First-principles data

Ba2SrO3 in Fddd, N substituting for O (site 1 of 2), 1 in 12 by LDA (remark: doubtful: it includes the strain energy of another functional's geometry) -> substitution energy E_sub 5.58 eV
Y₃PtAuAgIn₃ in P3, Yᵢ (q = 0) defect, supercell of 27 atoms by LDA -> electronic density of states near the Fermi level (within about 0.4 eV) 0.471 states/eV per atom
LaSc2Ga2 in I4/mmm, Zr substituting for Sc, 1 in 10 by optB88-vdW -> electronic density of states near the Fermi level (within about 0.4 eV) 1.034 states/eV per atom
Mg-Pd-In compound Mg₅Pd₄In₄ in I4/m by PBEsol -> electronic density of states near the Fermi level (within about 0.4 eV) 0.300 states/eV per atom